First-principles data

gas-phase dissociation CoMe(CO)4⁻ (rearranged) → Co(CO)4 + CH3⁻ by ωB97M-V//ωB97X-D3(BJ) (remark: not checked against measurements; the double hybrid and the other functionals disagree) → E_diss at 0 K 2.51 eV
polar orthorhombic (Pca21) Hf0.5Zr0.5O2 with Sc on 6.25% of the cation sites and compensating vacancies on 1.56% of the O sites, (111) film at 0% biaxial strain, one quasi-random Hf15Zr15Sc2O63 cell, single domain, axis 1 the long one and 3 along the polarization as counted from fluorite by r2SCAN meta-GGA (remark: not checked against measurements) → stiffness matrix element C44 84 GPa, stiffness matrix element C55 81 GPa, stiffness matrix element C66 118 GPa
Hf0.5Zr0.5O2 + 6.25 at.% Mg (cation basis), orthorhombic Pbca, antipolar, with 3.12% of O sites empty to balance the dopant charge, stress-free, one quasi-random Hf15Zr15Mg2O62 cell by DFT-LDA (remark: not checked against measurements) → E − E_Pca2_1 -12.0 meV per formula unit
isolated H⁰–Ag⁰ atom pair, lowest electronic state found, spin-unrestricted by scalar-relativistic r²SCAN → ⟨S**2⟩ at r = 0.25 Å 0.00, ⟨S**2⟩ at r = 0.3 Å 0.00, ⟨S**2⟩ at r = 0.35 Å 0.00, ⟨S**2⟩ at r = 0.4 Å 0.00, ⟨S**2⟩ at r = 0.45 Å 0.00, ⟨S**2⟩ at r = 0.5 Å 0.00
interstitial molecular O2 in amorphous gallium zinc oxide (Ga:Zn = 1:1), at a site beside a void where it rests at charge 0 as a triplet O2 molecule, with O bonded to no metal, and O bonded to no metal, Fermi level at the conduction band minimum, against O2 gas by DD-PBE0 (remark: a learned potential made the glass; not checked against measurements, and a related check on crystals missed; without dispersion; one site in one model) → ΔE_f (charge 0) 1.11 eV, ΔE_f (charge -1) -0.07 eV
H interstitial in 10:1:1 (In:Ga:Zn) amorphous In-Ga-Zn oxide, 28 sampled sites that can trap electrons, Fermi level at the conduction band minimum by r2SCAN meta-GGA (remark: a learned potential made the glass) → share of sites most stable in charge state +1 100 %
gas-phase oxidative addition MoCp(CO)(NO) + HCl → MoHCpCl(CO)(NO) by PW6B95-D3(BJ)//ωB97X-D3(BJ) (ωB97X-V for some structures) (remark: the same calculation in ωB97M-V missed its lab check on activation energies) → enthalpic barrier at 298 K from infinitely separated reactants along the singlet reaction path -62.8 kJ/mol
N dangling bond (backed by two Si) with added H near the interface of SiO2 on Si3N4, 2.9 Å into the amorphous Si3N4 from interface 2 by r2SCAN meta-GGA (remark: one site in one model; this method missed its lab check) → N–H interatomic distance, q = 0 1.015 Å, harmonic wavenumber of the N-H stretching vibration for charge state 0 3466 cm^-1, anharmonic ν(N-H), q = 0 3290 cm^-1, harmonic N-D stretch wavenumber at charge state 0 2533 cm^-1, N-D stretch frequency including anharmonicity, defect charge 0 2439 cm^-1
InGaZnO4 (space group R3m) doped with 3.1×10²¹ cm⁻³ Se on 6.25% of the O sites, crystal with Ga and Zn in separate layers, periodic array of neutral dopants, site beside 1 Ga and 3 Zn, at the undoped r2SCAN lattice, site symmetry 3m, no spin-orbit coupling by TASK on r²SCAN geometries (remark: not checked against measurements) → calculated E_g (undoped host) 2.669 eV
FE ZrO2(111) (Pca2_1) between (111)-oriented molybdenum plates with no voltage across them, 6 cation planes thick, bcc Mo strained to fit the film, abrupt single-domain model, polarization counted from cubic fluorite by r²SCAN+rVV10 (remark: not checked against measurements; the electrode is strained by up to 6.8%) → out-of-plane zero-field polarization of the structure at the film center, relative to cubic fluorite 37.6 μC/cm2, D at the film center 38.8 μC/cm2, mid-film ε_⊥ (vs. bulk clamped to the film's in-plane lattice) -0.2 %
gaseous HOI, name: hypoiodous acid by ωB97X-D3(BJ) → d(O–H) 0.964 Å, d(O–I) 1.969 Å, H–O–I valence angle 106 degrees
Mg in place of one Pd atom 1.9 Å below the Pd(100) surface by r²SCAN+rVV10 on rescaled rev-vdW-DF2 geometries (remark: the same calculation in rev-vdW-DF2 missed its lab check on pure metals) → E_f(Mg_Pd) with respect to solid Mg and Pd -2.26 eV, E_seg (vs. equivalent site 3.9 Å deep, negative when this site is preferred) -0.12 eV
amorphous Si3N4 film surface with NH2 and NH site densities of 4.3 and 4.3 nm⁻², respectively, reaction [C2H3O2]* + Hf(MeCp)2Me2 → Me* + [C2H3O2]Hf(MeCp)2Me (Hf(MeCp)2Me2 = dimethylbis(methylcyclopentadienyl)hafnium) at a full inhibitor layer of acetic acid (bound by AcOH + NH2* → C2H3O2* + NH3; 4.3 per nm²), 1.16 nm² cell, gas at 10 Pa by transition-state theory on optB88-vdW//r²SCAN+rVV10 (remark: not checked against measurements; an unconfirmed saddle; its edge-sharing tetrahedra may be unusually reactive; one patch of a glass that a learned potential made; the slab has a lower form; with estimated vibrations) → Arrhenius activation energy of the reaction from the adsorbed state at 250 °C 2.53 eV, log10 of the surface reaction rate constant relative to the adsorbed state, k in s⁻¹, T = 250 °C -13.1, log10(k_rev/s⁻¹) at 250 °C -18.1, decadic logarithm of the reaction probability per incident molecule at 250 °C -20.9
low-density a-SiO2, one He atom, at one cell's lowest site, centred 3.09 Å from the nearest atom of the undisturbed glass, closest contact He to O 3.10 Å, at rest by r²SCAN+rVV10 (remark: the glass is a bond-switching model) → Bader topological charge of He -0.01 e, max. glass-atom displacement 0.02 Å, distortion energy of the glass matrix 0.00 eV
CH2C(C)CC(CH)CH2* + O* -> CH2C(C)CC(CH)CH* + OH* on Ru (10-15) by harmonic transition-state theory on r²SCAN+rVV10//rev-vdW-DF2 (remark: the same calculation in rev-vdW-DF2 missed its lab check on barriers) → log10(k_f/s⁻¹) at 200 °C, per site at unit coverages -5.5, log10(k_f/s⁻¹) at 300 °C, per site at unit coverages -2.3, log10(k_f/s⁻¹) at 400 °C, per site at unit coverages 0.0, base-10 logarithm of the per-site reverse rate constant in s⁻¹ at 300 °C and unit coverages 4.8
InGaZnO4 (space group R3m) doped with 3.1×10²¹ cm⁻³ W on 25% of the In sites, crystal with Ga and Zn in separate layers, periodic array of neutral dopants, at the undoped r2SCAN lattice, no spin-orbit coupling by r2SCAN meta-GGA (remark: not checked against measurements; dopant states pin the Fermi level, so the carrier count is an estimate) → doping-induced shift of the lowest majority-spin CBM sublevel 0.017 eV, spectral weight of the lowest sublevel of the split conduction band edge (majority spin) 82 %, change in energy on doping of the second-lowest component of the split majority-spin conduction band edge 0.629 eV, spectral weight of the second-lowest level into which the conduction band edge splits (majority spin) 15 %
Hf0.5Zr0.5O2 + 12.5 at.% La (cation basis), orthorhombic Pbca, antipolar, with 3.12% of O sites empty to balance the dopant charge, stress-free, one quasi-random Hf14Zr14La4O62 cell by DFT-LDA (remark: not checked against measurements) → minimum pseudocubic lattice parameter 5.034 Å, median of the three pseudocubic lattice parameters 5.107 Å, long-axis lattice parameter of the pseudocubic cell 5.236 Å
the C11b MoSi2(110) / 4 atomic planes of rock-salt TiN(001) / C11b MoSi2(110) junction, listed from the bottom up, matched at 6:12:6 surface cells, strained by up to 2.5%, each crystal's close-packed rows turned from the last one's by 3° then 3° by r2SCAN meta-GGA (remark: this method missed its lab check; an idealized interface) → W_ad (TiN/upper MoSi2) 1.27 J/m²
loss of one F atom from adsorbed AlF2I to the Al/Rh-terminated RhAl(110) surface, leaving AlFI* and F* by r²SCAN+rVV10//rev-vdW-DF2 (remark: the same calculation in rev-vdW-DF2 missed its lab check) → saddle-point energy with respect to the gaseous reactant -1.63 eV
reaction Cu(hfac)2(g) + 8/3 Al(CH3)3(g) → CuAl2(s) + 2/3 Al(hfac)(CH3)2(g) + 4/3 CF2CCHCCF(g) + 8/3 CO(g) + 4 CH4(g) + 4 HF(g), hfac: hexafluoroacetylacetonate by ωB97M-V with measured sublimation enthalpies and rev-vdW-DF2's formation energy of the solid (remark: this method missed its lab check) → reaction enthalpy at 298 K 3.63 eV
gaseous TiF(NMe2), name: (dimethylamido)fluorotitanium by PBE0-D3(BJ)//ωB97X-D3(BJ) (remark: the singlet is spin-contaminated, so the true gap is probably about twice this) → electronic energy of the singlet state with respect to the triplet state 0.40 eV
Si(110) with a monolayer of H (one on each outermost Si atom), etch step (*Si)(*SiH)2Si(OH) + H2O(g) → (*Si)(*SiH)Si(OH)2 + *SiH2 (H2O breaking the Si-Si chain bond), 1.25 nm² cell by transition-state theory on r²SCAN+rVV10 (remark: this method missed its lab check on barriers) → log₁₀ of the barrier-crossing rate (s⁻¹ per free site) from the gas phase at 25 °C and 1 Torr -26.6, log₁₀ of the barrier-crossing rate (s⁻¹ per free site) from the gas phase at 250 °C and 1 Torr -14.3, log₁₀ of the barrier-crossing rate (s⁻¹ per free site) from the gas phase at 600 °C and 1 Torr -7.6, log base 10 of the per-second reaction rate constant of the adsorbed species at 25 °C -22.7, log base 10 of the per-second reaction rate constant of the adsorbed species at 250 °C -8.3, log base 10 of the per-second reaction rate constant of the adsorbed species at 600 °C -0.5
substitutional Cl on the O site in amorphous In-Zn-O (In:Zn = 2:1), at an O site originally bonded to In at 2.11 Å, In at 2.14 Å, In at 2.16 Å, Zn at 2.39 Å, Fermi level at the conduction band minimum, against ½Cl2 and ½O2 by r2SCAN meta-GGA (remark: a learned potential made the glass; not checked against measurements; one site in one model; in a larger cell the conduction band may take its electrons; includes a lasting rearrangement of the glass) → ΔE_f (charge -1) 2.61 eV
clean GaN(10-10) surface, O atom (bonded to H and C; donating an H bond to N) of intact adsorbed acetic acid, coverage 1.01 per nm² by PBEsol ΔSCF on r²SCAN+rVV10 geometries (remark: not checked against measurements; at best metastable, as a reacted form is lower) → O 1s binding energy shift relative to O bonded to H and C in gas-phase AcOH -3.63 eV